Computed values

cubic perovskite CdTiO<sub>3</sub> by r2SCAN => energy relative to the Pna21 phase 168.5 meV per atom